Relaxed structures from a DFT study of the reaction In (second layer) + Si (top layer) → In (top layer) + Si (second layer) (direct exchange between the top two layers; the two bonded atoms swap places directly, with no adatom or vacancy to help) on clean Si(001)-2×1, strained by +3.0% in its plane

They can include metastable forms and reference structures, such as a clean host or a free molecule. Learned potentials proposed many of the starting structures, and made any amorphous part.

A slab (H32InSi111, net moment 3 μB), relaxed in r2SCAN+rVV10 with the first 64 atoms held:
144
Lattice="15.836 0 0 0 15.836 0 0 0 22.5" pbc="T T F"
H 1.98 0.826 6
H 5.939 0.826 6
H 9.898 0.826 6
H 13.857 0.826 6
H 1.98 3.134 6
H 5.939 3.134 6
H 9.898 3.134 6
H 13.857 3.134 6
H 1.98 4.785 6
H 5.939 4.785 6
H 9.898 4.785 6
H 13.857 4.785 6
H 1.98 7.093 6
H 5.939 7.093 6
H 9.898 7.093 6
H 13.857 7.093 6
H 1.98 8.743 6
H 5.939 8.743 6
H 9.898 8.743 6
H 13.857 8.743 6
H 1.98 11.052 6
H 5.939 11.052 6
H 9.898 11.052 6
H 13.857 11.052 6
H 1.98 12.703 6
H 5.939 12.703 6
H 9.898 12.703 6
H 13.857 12.703 6
H 1.98 15.011 6
H 5.939 15.011 6
H 9.898 15.011 6
H 13.857 15.011 6
Si 1.98 1.98 6.943
Si 5.939 1.98 6.943
Si 9.898 1.98 6.943
Si 13.857 1.98 6.943
Si 1.98 5.939 6.943
Si 5.939 5.939 6.943
Si 9.898 5.939 6.943
Si 13.857 5.939 6.943
Si 1.98 9.898 6.943
Si 5.939 9.898 6.943
Si 9.898 9.898 6.943
Si 13.857 9.898 6.943
Si 1.98 13.857 6.943
Si 5.939 13.857 6.943
Si 9.898 13.857 6.943
Si 13.857 13.857 6.943
Si 0 1.98 8.273
Si 3.959 1.98 8.273
Si 7.918 1.98 8.273
Si 11.877 1.98 8.273
Si 0 5.939 8.273
Si 3.959 5.939 8.273
Si 7.918 5.939 8.273
Si 11.877 5.939 8.273
Si 0 9.898 8.273
Si 3.959 9.898 8.273
Si 7.918 9.898 8.273
Si 11.877 9.898 8.273
Si 0 13.857 8.273
Si 3.959 13.857 8.273
Si 7.918 13.857 8.273
Si 11.877 13.857 8.273
Si 4.008 -0.001 9.601
Si 7.902 0.002 9.6
Si 11.929 -0.001 9.596
Si 3.955 3.943 9.594
Si 15.778 3.949 9.591
Si 7.858 3.978 9.621
Si 11.844 3.985 9.643
Si 4.007 7.914 9.59
Si 7.906 7.908 9.611
Si 11.949 7.917 9.582
Si 15.822 7.917 9.595
Si 3.981 11.876 9.604
Si 7.884 11.873 9.595
Si 11.913 11.883 9.586
Si 15.805 11.882 9.596
Si 15.82 15.834 9.598
Si 9.921 0.05 10.827
Si 1.939 3.939 10.839
Si 2.001 7.911 10.822
Si 9.957 7.964 10.804
Si 9.902 11.923 10.813
Si 2.001 15.829 10.834
Si 9.816 4.099 10.946
Si 1.969 11.871 10.851
Si 5.882 3.939 11.011
Si 13.828 3.947 11.008
Si 5.944 7.879 11.02
Si 13.888 7.903 11.023
Si 5.934 11.843 11.014
Si 13.855 11.878 11.004
Si 5.963 15.828 11.029
Si 13.88 15.825 11.019
Si 1.962 1.953 12.133
Si 9.893 2.037 12.116
Si 1.918 5.93 12.091
Si 1.998 9.88 12.117
Si 9.956 9.947 12.06
Si 1.971 13.866 12.13
Si 9.936 13.895 12.111
Si 9.942 6.164 12.297
Si 5.98 1.97 12.417
Si 13.847 1.969 12.383
Si 5.772 5.894 12.382
Si 13.905 5.906 12.396
Si 5.941 9.853 12.39
Si 13.913 9.899 12.37
Si 5.957 13.822 12.379
Si 13.855 13.843 12.397
Si 8.087 9.766 13.5
Si 11.765 1.875 13.596
Si 3.876 1.962 13.602
Si 0.086 2.06 13.61
Si 0.116 5.829 13.623
Si 3.733 6.028 13.581
Si 3.852 9.765 13.625
Si 11.832 9.872 13.55
Si 0.14 9.978 13.61
Si 0.1 13.74 13.611
Si 8.032 13.698 13.608
Si 3.878 13.844 13.595
Si 11.768 13.932 13.61
Si 8.09 1.929 13.653
Si 11.882 5.915 13.658
In 7.669 5.504 14.108
Si 2.897 3.968 14.308
Si 8.908 7.687 14.332
Si 0.996 7.904 14.298
Si 2.947 11.819 14.307
Si 8.997 15.704 14.283
Si 10.872 3.89 14.393
Si 0.794 15.819 14.4
Si 8.816 11.721 14.611
Si 11.119 11.866 14.566
Si 11.205 7.905 14.707
Si 3.135 15.821 14.663
Si 0.676 3.937 14.983
Si 3.217 7.893 14.977
Si 0.719 11.86 14.974
Si 11.212 15.819 14.976
Si 8.761 3.531 15.302

A slab (H32InSi111, net moment 3 μB), relaxed in r2SCAN+rVV10 with the first 64 atoms held:
144
Lattice="15.836 0 0 0 15.836 0 0 0 22.5" pbc="T T F"
H 1.98 0.826 6
H 5.939 0.826 6
H 9.898 0.826 6
H 13.857 0.826 6
H 1.98 3.134 6
H 5.939 3.134 6
H 9.898 3.134 6
H 13.857 3.134 6
H 1.98 4.785 6
H 5.939 4.785 6
H 9.898 4.785 6
H 13.857 4.785 6
H 1.98 7.093 6
H 5.939 7.093 6
H 9.898 7.093 6
H 13.857 7.093 6
H 1.98 8.743 6
H 5.939 8.743 6
H 9.898 8.743 6
H 13.857 8.743 6
H 1.98 11.052 6
H 5.939 11.052 6
H 9.898 11.052 6
H 13.857 11.052 6
H 1.98 12.703 6
H 5.939 12.703 6
H 9.898 12.703 6
H 13.857 12.703 6
H 1.98 15.011 6
H 5.939 15.011 6
H 9.898 15.011 6
H 13.857 15.011 6
Si 1.98 1.98 6.943
Si 5.939 1.98 6.943
Si 9.898 1.98 6.943
Si 13.857 1.98 6.943
Si 1.98 5.939 6.943
Si 5.939 5.939 6.943
Si 9.898 5.939 6.943
Si 13.857 5.939 6.943
Si 1.98 9.898 6.943
Si 5.939 9.898 6.943
Si 9.898 9.898 6.943
Si 13.857 9.898 6.943
Si 1.98 13.857 6.943
Si 5.939 13.857 6.943
Si 9.898 13.857 6.943
Si 13.857 13.857 6.943
Si 0 1.98 8.273
Si 3.959 1.98 8.273
Si 7.918 1.98 8.273
Si 11.877 1.98 8.273
Si 0 5.939 8.273
Si 3.959 5.939 8.273
Si 7.918 5.939 8.273
Si 11.877 5.939 8.273
Si 0 9.898 8.273
Si 3.959 9.898 8.273
Si 7.918 9.898 8.273
Si 11.877 9.898 8.273
Si 0 13.857 8.273
Si 3.959 13.857 8.273
Si 7.918 13.857 8.273
Si 11.877 13.857 8.273
Si 3.98 0.006 9.604
Si 7.883 -0.001 9.594
Si 15.805 0.002 9.596
Si 4.001 3.963 9.591
Si 7.906 3.969 9.608
Si 11.947 3.959 9.581
Si 15.818 3.96 9.594
Si 3.954 7.93 9.595
Si 7.858 7.905 9.62
Si 11.843 7.896 9.643
Si 15.778 7.922 9.592
Si 4.015 11.878 9.601
Si 7.902 11.875 9.602
Si 11.931 11.878 9.596
Si 15.826 11.879 9.599
Si 11.911 15.828 9.587
Si 9.955 3.912 10.803
Si 1.993 3.965 10.825
Si 1.939 7.934 10.84
Si 9.923 11.825 10.826
Si 2.01 11.883 10.831
Si 9.9 15.784 10.813
Si 1.968 0.01 10.851
Si 9.815 7.783 10.945
Si 5.933 0.015 11.014
Si 5.942 3.998 11.014
Si 13.883 3.974 11.022
Si 13.827 7.942 11.008
Si 5.884 7.96 11.01
Si 5.966 11.885 11.035
Si 13.885 11.887 11.018
Si 13.854 15.825 11.004
Si 9.956 1.928 12.056
Si 1.981 2.008 12.129
Si 1.902 5.934 12.102
Si 9.893 9.842 12.122
Si 1.979 9.913 12.124
Si 9.936 13.813 12.117
Si 1.989 13.858 12.117
Si 9.94 5.715 12.292
Si 5.967 2.013 12.366
Si 13.895 1.971 12.36
Si 5.807 5.997 12.36
Si 13.887 5.98 12.386
Si 5.955 9.92 12.44
Si 13.861 9.916 12.393
Si 5.93 13.879 12.401
Si 13.87 13.861 12.404
Si 8.095 2.103 13.5
Si 3.771 5.959 13.547
Si 0.111 1.888 13.606
Si 3.89 2.013 13.597
Si 11.825 2.007 13.55
Si 0.089 6.061 13.617
Si 0.111 9.828 13.616
Si 3.841 10.019 13.633
Si 11.771 10.01 13.599
Si 3.842 13.767 13.622
Si 11.776 13.774 13.613
Si 0.128 13.953 13.611
Si 8.023 14.009 13.609
Si 11.873 5.964 13.66
Si 8.084 9.956 13.653
In 7.687 6.384 14.105
Si 8.904 4.188 14.327
Si 2.895 7.984 14.312
Si 1.001 11.888 14.307
Si 8.999 12.011 14.288
Si 2.949 15.824 14.301
Si 0.78 3.972 14.405
Si 10.873 7.997 14.396
Si 11.109 0.006 14.548
Si 8.809 0.146 14.619
Si 3.122 3.983 14.663
Si 11.201 3.972 14.713
Si 0.721 0.006 14.962
Si 0.674 7.946 14.985
Si 3.227 11.894 14.978
Si 11.216 11.896 14.991
Si 8.763 8.358 15.304

A slab (H32InSi111, net moment 1 μB), relaxed in r2SCAN+rVV10 with the first 64 atoms held:
144
Lattice="15.836 0 0 0 15.836 0 0 0 22.5" pbc="T T F"
H 1.98 0.826 6
H 5.939 0.826 6
H 9.898 0.826 6
H 13.857 0.826 6
H 1.98 3.134 6
H 5.939 3.134 6
H 9.898 3.134 6
H 13.857 3.134 6
H 1.98 4.785 6
H 5.939 4.785 6
H 9.898 4.785 6
H 13.857 4.785 6
H 1.98 7.093 6
H 5.939 7.093 6
H 9.898 7.093 6
H 13.857 7.093 6
H 1.98 8.743 6
H 5.939 8.743 6
H 9.898 8.743 6
H 13.857 8.743 6
H 1.98 11.052 6
H 5.939 11.052 6
H 9.898 11.052 6
H 13.857 11.052 6
H 1.98 12.703 6
H 5.939 12.703 6
H 9.898 12.703 6
H 13.857 12.703 6
H 1.98 15.011 6
H 5.939 15.011 6
H 9.898 15.011 6
H 13.857 15.011 6
Si 1.98 1.98 6.943
Si 5.939 1.98 6.943
Si 9.898 1.98 6.943
Si 13.857 1.98 6.943
Si 1.98 5.939 6.943
Si 5.939 5.939 6.943
Si 9.898 5.939 6.943
Si 13.857 5.939 6.943
Si 1.98 9.898 6.943
Si 5.939 9.898 6.943
Si 9.898 9.898 6.943
Si 13.857 9.898 6.943
Si 1.98 13.857 6.943
Si 5.939 13.857 6.943
Si 9.898 13.857 6.943
Si 13.857 13.857 6.943
Si 0 1.98 8.273
Si 3.959 1.98 8.273
Si 7.918 1.98 8.273
Si 11.877 1.98 8.273
Si 0 5.939 8.273
Si 3.959 5.939 8.273
Si 7.918 5.939 8.273
Si 11.877 5.939 8.273
Si 0 9.898 8.273
Si 3.959 9.898 8.273
Si 7.918 9.898 8.273
Si 11.877 9.898 8.273
Si 0 13.857 8.273
Si 3.959 13.857 8.273
Si 7.918 13.857 8.273
Si 11.877 13.857 8.273
Si 3.996 0.002 9.595
Si 7.901 0.002 9.595
Si 11.938 -0.001 9.592
Si 15.819 0.001 9.599
Si 3.969 3.956 9.594
Si 7.87 3.967 9.601
Si 11.893 3.962 9.604
Si 15.792 3.956 9.593
Si 4.019 7.916 9.6
Si 7.901 7.917 9.609
Si 11.913 7.918 9.615
Si 15.819 7.917 9.6
Si 3.968 11.881 9.592
Si 7.884 11.869 9.609
Si 11.893 11.872 9.607
Si 15.79 11.881 9.595
Si 1.995 0.002 10.838
Si 9.929 0.001 10.809
Si 1.956 3.966 10.835
Si 9.876 3.978 10.845
Si 2.01 7.916 10.819
Si 1.956 11.871 10.835
Si 9.905 7.912 10.868
Si 9.889 11.844 10.869
Si 5.948 0.009 11.009
Si 13.883 0.002 11.028
Si 5.907 3.96 11.009
Si 13.845 3.953 11.011
Si 5.965 7.91 11.042
Si 13.877 7.917 11.026
Si 5.91 11.878 11.001
Si 13.845 11.884 11.016
Si 1.96 1.98 12.118
Si 9.907 1.975 12.098
Si 1.982 5.946 12.109
Si 1.982 9.888 12.105
Si 1.959 13.86 12.118
Si 9.934 13.861 12.101
Si 9.851 5.94 12.172
Si 9.877 9.874 12.197
Si 5.955 1.984 12.39
Si 13.855 1.987 12.404
Si 5.923 5.908 12.415
Si 13.876 5.922 12.389
Si 5.9 9.921 12.391
Si 13.883 9.909 12.391
Si 5.935 13.863 12.372
Si 13.854 13.857 12.407
Si 11.76 1.893 13.61
Si 3.856 1.971 13.587
Si 0.11 2.084 13.616
Si 8.05 2.053 13.607
Si 0.126 5.854 13.615
Si 11.806 5.992 13.625
Si 3.831 6.052 13.624
Si 3.825 9.779 13.622
Si 11.823 9.849 13.637
Si 0.13 9.976 13.611
Si 7.943 10.034 13.631
Si 0.109 13.758 13.614
Si 3.851 13.874 13.588
Si 8.03 13.879 13.57
Si 11.761 13.96 13.61
Si 7.977 5.708 13.654
Si 8.975 0.039 14.308
Si 10.843 3.948 14.319
Si 2.92 4.007 14.312
Si 1.022 7.914 14.316
Si 2.927 11.832 14.306
Si 0.811 0.003 14.438
Si 11.081 11.898 14.539
Si 3.102 0.006 14.645
Si 8.776 11.95 14.641
In 8.752 7.881 14.745
Si 11.368 7.916 14.918
Si 11.197 0.013 14.982
Si 8.619 3.875 15.011
Si 0.701 3.97 14.967
Si 3.254 7.915 15.018
Si 0.709 11.865 14.951

A slab (H32InSi111, net moment 1 μB), relaxed in r2SCAN+rVV10 with the first 64 atoms held:
144
Lattice="15.836 0 0 0 15.836 0 0 0 22.5" pbc="T T F"
H 1.98 0.826 6
H 5.939 0.826 6
H 9.898 0.826 6
H 13.857 0.826 6
H 1.98 3.134 6
H 5.939 3.134 6
H 9.898 3.134 6
H 13.857 3.134 6
H 1.98 4.785 6
H 5.939 4.785 6
H 9.898 4.785 6
H 13.857 4.785 6
H 1.98 7.093 6
H 5.939 7.093 6
H 9.898 7.093 6
H 13.857 7.093 6
H 1.98 8.743 6
H 5.939 8.743 6
H 9.898 8.743 6
H 13.857 8.743 6
H 1.98 11.052 6
H 5.939 11.052 6
H 9.898 11.052 6
H 13.857 11.052 6
H 1.98 12.703 6
H 5.939 12.703 6
H 9.898 12.703 6
H 13.857 12.703 6
H 1.98 15.011 6
H 5.939 15.011 6
H 9.898 15.011 6
H 13.857 15.011 6
Si 1.98 1.98 6.943
Si 5.939 1.98 6.943
Si 9.898 1.98 6.943
Si 13.857 1.98 6.943
Si 1.98 5.939 6.943
Si 5.939 5.939 6.943
Si 9.898 5.939 6.943
Si 13.857 5.939 6.943
Si 1.98 9.898 6.943
Si 5.939 9.898 6.943
Si 9.898 9.898 6.943
Si 13.857 9.898 6.943
Si 1.98 13.857 6.943
Si 5.939 13.857 6.943
Si 9.898 13.857 6.943
Si 13.857 13.857 6.943
Si 0 1.98 8.273
Si 3.959 1.98 8.273
Si 7.918 1.98 8.273
Si 11.877 1.98 8.273
Si 0 5.939 8.273
Si 3.959 5.939 8.273
Si 7.918 5.939 8.273
Si 11.877 5.939 8.273
Si 0 9.898 8.273
Si 3.959 9.898 8.273
Si 7.918 9.898 8.273
Si 11.877 9.898 8.273
Si 0 13.857 8.273
Si 3.959 13.857 8.273
Si 7.918 13.857 8.273
Si 11.877 13.857 8.273
Si 7.908 0.005 9.607
Si 11.92 0.004 9.609
Si 3.979 3.961 9.606
Si 7.878 3.961 9.606
Si 11.892 3.96 9.61
Si 15.789 3.959 9.597
Si 4.004 7.924 9.581
Si 7.908 7.913 9.608
Si 11.92 7.914 9.607
Si 15.821 7.921 9.593
Si 3.972 11.875 9.602
Si 7.875 11.875 9.597
Si 11.898 11.876 9.597
Si 15.787 11.877 9.6
Si 3.988 15.83 9.587
Si 15.818 15.833 9.593
Si 1.958 3.968 10.837
Si 2.007 7.921 10.815
Si 1.956 11.866 10.838
Si 9.881 11.874 10.827
Si 1.991 15.832 10.834
Si 9.918 0.027 10.87
Si 9.876 3.96 10.861
Si 9.919 7.89 10.869
Si 5.929 3.97 11.029
Si 13.844 3.963 11.022
Si 5.943 7.932 10.996
Si 13.885 7.925 11.013
Si 5.921 11.866 11.017
Si 13.838 11.873 11.027
Si 5.937 15.823 10.99
Si 13.886 15.83 11.018
Si 1.958 1.975 12.113
Si 1.983 5.952 12.104
Si 1.985 9.886 12.112
Si 9.932 9.899 12.118
Si 1.959 13.856 12.116
Si 9.932 13.851 12.114
Si 9.913 2.007 12.18
Si 9.914 5.912 12.182
Si 5.919 1.951 12.361
Si 13.866 1.972 12.386
Si 5.895 5.98 12.384
Si 13.872 5.958 12.388
Si 5.918 9.892 12.404
Si 13.864 9.892 12.405
Si 5.939 13.851 12.381
Si 13.858 13.851 12.403
Si 7.952 1.884 13.625
Si 11.813 1.948 13.637
Si 3.844 1.958 13.58
Si 0.109 2.077 13.605
Si 0.123 5.872 13.602
Si 7.947 6.048 13.621
Si 11.816 5.975 13.638
Si 3.823 6.077 13.626
Si 3.831 9.772 13.636
Si 11.773 9.813 13.616
Si 0.122 9.973 13.615
Si 8.025 9.962 13.596
Si 0.11 13.751 13.613
Si 8.031 13.788 13.593
Si 3.85 13.867 13.587
Si 11.77 13.936 13.613
Si 2.935 4.012 14.29
Si 1.025 7.922 14.322
Si 9.014 7.982 14.287
Si 2.927 11.825 14.308
Si 9.009 15.776 14.279
Si 0.812 15.834 14.432
Si 11.113 11.875 14.552
Si 3.101 15.832 14.648
In 8.941 3.97 14.747
Si 8.809 11.874 14.682
Si 11.518 3.961 14.842
Si 11.221 0.013 14.934
Si 0.716 3.977 14.927
Si 11.226 7.905 14.944
Si 3.252 7.921 15.044
Si 0.708 11.861 14.956

A slab (H32InSi111, net moment 1 μB), relaxed in r2SCAN+rVV10 with the first 64 atoms held:
144
Lattice="15.836 0 0 0 15.836 0 0 0 22.5" pbc="T T F"
H 1.98 0.826 6
H 5.939 0.826 6
H 9.898 0.826 6
H 13.857 0.826 6
H 1.98 3.134 6
H 5.939 3.134 6
H 9.898 3.134 6
H 13.857 3.134 6
H 1.98 4.785 6
H 5.939 4.785 6
H 9.898 4.785 6
H 13.857 4.785 6
H 1.98 7.093 6
H 5.939 7.093 6
H 9.898 7.093 6
H 13.857 7.093 6
H 1.98 8.743 6
H 5.939 8.743 6
H 9.898 8.743 6
H 13.857 8.743 6
H 1.98 11.052 6
H 5.939 11.052 6
H 9.898 11.052 6
H 13.857 11.052 6
H 1.98 12.703 6
H 5.939 12.703 6
H 9.898 12.703 6
H 13.857 12.703 6
H 1.98 15.011 6
H 5.939 15.011 6
H 9.898 15.011 6
H 13.857 15.011 6
Si 1.98 1.98 6.943
Si 5.939 1.98 6.943
Si 9.898 1.98 6.943
Si 13.857 1.98 6.943
Si 1.98 5.939 6.943
Si 5.939 5.939 6.943
Si 9.898 5.939 6.943
Si 13.857 5.939 6.943
Si 1.98 9.898 6.943
Si 5.939 9.898 6.943
Si 9.898 9.898 6.943
Si 13.857 9.898 6.943
Si 1.98 13.857 6.943
Si 5.939 13.857 6.943
Si 9.898 13.857 6.943
Si 13.857 13.857 6.943
Si 0 1.98 8.273
Si 3.959 1.98 8.273
Si 7.918 1.98 8.273
Si 11.877 1.98 8.273
Si 0 5.939 8.273
Si 3.959 5.939 8.273
Si 7.918 5.939 8.273
Si 11.877 5.939 8.273
Si 0 9.898 8.273
Si 3.959 9.898 8.273
Si 7.918 9.898 8.273
Si 11.877 9.898 8.273
Si 0 13.857 8.273
Si 3.959 13.857 8.273
Si 7.918 13.857 8.273
Si 11.877 13.857 8.273
Si 4.004 -0.001 9.603
Si 7.901 0.002 9.601
Si 11.93 -0.001 9.6
Si 3.956 3.947 9.59
Si 7.856 3.978 9.624
Si 11.845 3.985 9.645
Si 15.776 3.952 9.588
Si 4.013 7.914 9.587
Si 7.907 7.908 9.611
Si 11.949 7.917 9.582
Si 15.823 7.917 9.595
Si 3.982 11.872 9.6
Si 7.882 11.873 9.597
Si 11.913 11.882 9.588
Si 15.803 11.879 9.593
Si 15.822 15.834 9.598
Si 9.92 0.05 10.829
Si 1.938 3.949 10.826
Si 2.007 7.909 10.813
Si 9.957 7.964 10.804
Si 1.968 11.86 10.839
Si 9.902 11.923 10.814
Si 1.999 15.829 10.839
Si 9.816 4.098 10.948
Si 5.878 3.94 11.015
Si 13.83 3.945 11.011
Si 5.946 7.879 11.022
Si 13.887 7.903 11.023
Si 5.929 11.843 11.018
Si 13.857 11.879 11.007
Si 5.96 15.829 11.03
Si 13.885 15.825 11.025
Si 1.957 1.969 12.121
Si 9.892 2.036 12.12
Si 1.922 5.932 12.085
Si 2.002 9.876 12.109
Si 9.954 9.947 12.061
Si 1.967 13.849 12.118
Si 9.935 13.895 12.113
Si 9.939 6.165 12.297
Si 5.97 1.968 12.422
Si 13.855 1.971 12.393
Si 5.768 5.897 12.387
Si 13.904 5.906 12.397
Si 5.938 9.85 12.394
Si 13.911 9.897 12.371
Si 5.947 13.825 12.385
Si 13.862 13.841 12.405
Si 8.086 9.765 13.501
Si 11.767 1.873 13.598
Si 3.855 1.957 13.597
Si 0.103 2.065 13.614
Si 0.118 5.835 13.622
Si 3.729 6.044 13.592
Si 3.849 9.749 13.635
Si 11.831 9.874 13.552
Si 0.143 9.965 13.606
Si 0.116 13.739 13.613
Si 8.028 13.698 13.608
Si 3.857 13.853 13.589
Si 11.769 13.934 13.611
Si 8.085 1.927 13.654
Si 11.88 5.912 13.659
In 7.664 5.504 14.114
Si 2.886 3.983 14.309
Si 8.907 7.685 14.333
Si 1.014 7.901 14.314
Si 2.942 11.805 14.304
Si 8.996 15.704 14.281
Si 10.87 3.887 14.393
Si 0.811 15.821 14.438
Si 8.815 11.721 14.611
Si 11.117 11.868 14.567
Si 3.101 15.823 14.644
Si 11.205 7.905 14.703
Si 0.675 3.948 14.976
Si 3.236 7.892 15.024
Si 0.723 11.848 14.951
Si 11.21 15.818 14.979
Si 8.758 3.53 15.301

A slab (H32InSi111, net moment 1 μB), relaxed in r2SCAN+rVV10 with the first 64 atoms held:
144
Lattice="15.836 0 0 0 15.836 0 0 0 22.5" pbc="T T F"
H 1.98 0.826 6
H 5.939 0.826 6
H 9.898 0.826 6
H 13.857 0.826 6
H 1.98 3.134 6
H 5.939 3.134 6
H 9.898 3.134 6
H 13.857 3.134 6
H 1.98 4.785 6
H 5.939 4.785 6
H 9.898 4.785 6
H 13.857 4.785 6
H 1.98 7.093 6
H 5.939 7.093 6
H 9.898 7.093 6
H 13.857 7.093 6
H 1.98 8.743 6
H 5.939 8.743 6
H 9.898 8.743 6
H 13.857 8.743 6
H 1.98 11.052 6
H 5.939 11.052 6
H 9.898 11.052 6
H 13.857 11.052 6
H 1.98 12.703 6
H 5.939 12.703 6
H 9.898 12.703 6
H 13.857 12.703 6
H 1.98 15.011 6
H 5.939 15.011 6
H 9.898 15.011 6
H 13.857 15.011 6
Si 1.98 1.98 6.943
Si 5.939 1.98 6.943
Si 9.898 1.98 6.943
Si 13.857 1.98 6.943
Si 1.98 5.939 6.943
Si 5.939 5.939 6.943
Si 9.898 5.939 6.943
Si 13.857 5.939 6.943
Si 1.98 9.898 6.943
Si 5.939 9.898 6.943
Si 9.898 9.898 6.943
Si 13.857 9.898 6.943
Si 1.98 13.857 6.943
Si 5.939 13.857 6.943
Si 9.898 13.857 6.943
Si 13.857 13.857 6.943
Si 0 1.98 8.273
Si 3.959 1.98 8.273
Si 7.918 1.98 8.273
Si 11.877 1.98 8.273
Si 0 5.939 8.273
Si 3.959 5.939 8.273
Si 7.918 5.939 8.273
Si 11.877 5.939 8.273
Si 0 9.898 8.273
Si 3.959 9.898 8.273
Si 7.918 9.898 8.273
Si 11.877 9.898 8.273
Si 0 13.857 8.273
Si 3.959 13.857 8.273
Si 7.918 13.857 8.273
Si 11.877 13.857 8.273
Si 7.9 0 9.596
Si 11.929 0.003 9.598
Si 15.818 0 9.594
Si 3.971 3.957 9.595
Si 7.89 3.966 9.608
Si 11.9 3.961 9.601
Si 15.79 3.956 9.595
Si 4.012 7.92 9.592
Si 7.906 7.92 9.609
Si 11.911 7.916 9.616
Si 15.819 7.918 9.595
Si 3.972 11.878 9.599
Si 7.881 11.87 9.608
Si 11.889 11.874 9.607
Si 15.788 11.879 9.596
Si 3.988 15.834 9.589
Si 9.917 0 10.834
Si 1.958 3.968 10.835
Si 2.008 7.919 10.814
Si 1.956 11.866 10.836
Si 1.991 15.834 10.836
Si 9.898 3.999 10.86
Si 9.904 7.932 10.882
Si 9.88 11.848 10.865
Si 5.919 3.967 11.003
Si 13.846 3.961 11.017
Si 5.955 7.925 11.02
Si 13.882 7.918 11.018
Si 5.916 11.865 11.014
Si 13.84 11.871 11.017
Si 5.939 15.827 10.994
Si 13.884 15.834 11.023
Si 1.958 1.978 12.112
Si 9.939 1.999 12.11
Si 1.981 5.95 12.105
Si 1.981 9.885 12.109
Si 9.923 13.849 12.11
Si 1.959 13.855 12.115
Si 9.925 5.951 12.195
Si 9.897 9.904 12.206
Si 5.914 1.97 12.354
Si 13.868 1.981 12.395
Si 5.899 5.936 12.384
Si 13.867 5.937 12.392
Si 5.916 9.902 12.412
Si 13.86 9.897 12.395
Si 5.933 13.855 12.377
Si 13.864 13.85 12.393
Si 7.993 1.928 13.57
Si 11.785 1.903 13.611
Si 3.842 1.962 13.587
Si 0.115 2.079 13.612
Si 0.12 5.865 13.604
Si 7.952 5.923 13.622
Si 3.825 6.067 13.625
Si 3.827 9.77 13.628
Si 0.116 9.969 13.606
Si 7.975 9.984 13.646
Si 0.111 13.753 13.613
Si 8.024 13.823 13.587
Si 3.847 13.866 13.588
Si 11.779 13.933 13.601
Si 11.824 6.095 13.66
Si 11.821 9.713 13.676
Si 8.895 3.939 14.237
Si 2.927 4.012 14.299
Si 1.019 7.918 14.319
Si 2.925 11.822 14.306
Si 11 11.824 14.305
Si 9.025 15.802 14.29
Si 0.811 15.834 14.445
Si 11.172 3.988 14.522
Si 8.738 11.908 14.705
Si 3.1 15.831 14.651
In 9.126 7.953 14.805
Si 0.709 3.977 14.944
Si 0.706 11.857 14.944
Si 3.249 7.918 15.033
Si 11.233 15.83 14.957
Si 11.707 7.899 15.249
